YScPt2 in P4/mmm was studied in DFT (PBEsol), where its DOS within ~0.4 eV of E_F equals 0.592 states/eV per atom.
ordered NbS0.5Se1.5 in P-6m2 was studied in DFT (r2SCAN), where its DOS within ~0.4 eV of E_F equals 0.709 states/eV per atom.
A Zn_Mg center (next to 7 Ag, 4 Mg and 3 Pd) in Ag3 Mg4 Pd2 in P-3m1 (1/16 substitution) was studied in DFT (PBEsol), where its DOS within ~0.4 eV of E_F equals 0.343 states/eV per atom.
Ba2 In1 Te4 in P21/m was studied in BEEF-vdW (remark: doubtful: the k-points may have missed a band edge, or a crossing of bands), where its DOS within ~0.4 eV of E_F equals 0.041 states/eV per atom.
Within r2SCAN+SOC, an In_Zn center (next to 12 Zn) in Ta1 Zn7 in Fm-3m (1/28 substitution) is found to have a DOS within ~0.4 eV of E_F of 0.292 states/eV per atom.
A Li_Si center in Ru2 Si1 in Pnma (1/8 substitution) was studied in DFT (PBEsol), where its DOS within ~0.4 eV of E_F equals 0.875 states/eV per atom.
Within HISS, Re substituting for Mo (14-fold site) in Ta2Mo3 in I4/mmm (1 in 15) is found to have a DOS within ~0.4 eV of E_F of 0.419 states/eV per atom.
A Cr_W center in C4 Ti2 V1 W1 in P-1 (1/4 substitution) was studied in r2SCAN+rVV10, where its DOS within ~0.4 eV of E_F equals 0.355 states/eV per atom, its spin polarisation of the electronic states near the Fermi level equals -4.67 %, its M_tot per cell equals 1.696 μ_B and its largest atomic spin magnetic moment equals 1.956 μ_B.
Within rMS-RPBEl, Zn substituting for Ni (11-fold site) in CaNi6As4 in P-6m2 (1 in 18) is found to have a DOS within ~0.4 eV of E_F of 0.554 states/eV per atom.
Bi substituting for As (6-fold site) in La2PtAs2 in P63/mmc (1 in 12) was studied in DFT (r2SCAN), where its DOS within ~0.4 eV of E_F equals 0.184 states/eV per atom.
An Al_Ga center in As3 Ga1 Hf2 in P-4m2 (1/8 substitution) was studied in HLE17, where its DOS within ~0.4 eV of E_F equals 0.393 states/eV per atom.
A neutral V_Al center (next to 10 Al and 1 Ni) in Al12 Ni1 Ru1 in Amm2 (42-site supercell) was studied in optB88-vdW, where its DOS within ~0.4 eV of E_F equals 0.371 states/eV per atom.
ZrNi2Si2 in Fmmm was studied in hybrid DFT (HSE06), where its DOS within ~0.4 eV of E_F equals 0.385 states/eV per atom.
Within HISS, B2 Ca3 Pd1 Pt6 in C2/m is found to have a DOS within ~0.4 eV of E_F of 0.173 states/eV per atom.
Within DFT-LDA, neutral vanadium on the Mo site in a sheet of Mo1 S4 V1 (36-site supercell) is found to have a DOS within ~0.4 eV of E_F of 0.557 states/eV per atom.
Ag5 Pd3 in C2/m was studied in DFT (PBEsol), where its DOS within ~0.4 eV of E_F equals 0.427 states/eV per atom and its enthalpy of mixing ΔH_mix with respect to pure P63/mmc silver and P63/mmc palladium equals -47.16 meV/atom.
Within hybrid DFT (HSE06), a Zr_La center in Bi1 La1 Sb1 Y1 in R3m (14.3% Zr doping) is found to have a DOS within ~0.4 eV of E_F of 0.136 states/eV per atom.
Within WC, Mo4 N8 Ru1 Ti3 in Cm is found to have a DOS within ~0.4 eV of E_F of 0.368 states/eV per atom.
An O_N center (next to 1 In and 3 Zn) in Ge3 In2 N8 Zn3 in Cmm2 (1/16 substitution) was studied in mBEEF, where its DOS within ~0.4 eV of E_F equals 0.079 states/eV per atom.
Co2 La6 Rh1 in P-31m was studied in DFT (r2SCAN), where its DOS within ~0.4 eV of E_F equals 0.885 states/eV per atom.
A neutral V_Zn center (next to 6 Al, 4 Ti and 2 Zn) in Al3 Ti2 Zn3 in Pmmm (32-site supercell) was studied in DFT (r2SCAN) (remark: doubtful: the average over energy may be far from the value at the Fermi level itself, and can even change the other way), where its DOS within ~0.4 eV of E_F equals 0.382 states/eV per atom.
Within hybrid DFT (HSE06), a neutral Vac_N center in N1 Ti1 V1 in P3m1 (27-site supercell) is found to have a DOS within ~0.4 eV of E_F of 0.361 states/eV per atom.
In substituting for Al (next to 6 Al, 3 Co, 2 Ni and 3 Rh) in RhCoNiAl3 in P3m1 (5.56% In) was studied in DFT-LDA, where its DOS within ~0.4 eV of E_F equals 0.595 states/eV per atom and its largest atomic spin magnetic moment equals 0.001 μ_B.
PtSbSe in P213 was studied in SOGGA, where its DOS within ~0.4 eV of E_F equals 0.434 states/eV per atom.